{"compound": "4-atom Pd cluster on the bare (001) surface of tetragonal, β-Mo2N-type W2N", "system": "most stable of the structures adsorbed flat", "method": "DFT-PBEsol", "remark": "the surface is metastable, as it has a lower form", "shortest Pd-Pd distance in the cluster [Å]": 2.76, "shortest bond length to surface N [Å]": 2.14, "Σq_Bader over the cluster atoms [e]": -1.67, "net Hirshfeld spin moment of the cluster [Bohr magnetons]": 0.0, "cluster/support interaction energy with the isolated cluster kept at its adsorbed geometry (positive for attraction) [eV]": 14.88}